DFT results

## hexagonal BaO (P6₃mc)
DFT-HSE06 results
calculated band gap E_g: 3.63 eV
lab value: BaO (cubic, Fm-3m): band gap = 3.8 eV (300 K)

## orthorhombic Ga₅AlN₆ (Cmmm), -1% biaxial strain parallel to (001)
DFT-HSE06 results
calculated lowest direct band-gap energy E_dir: 2.895 eV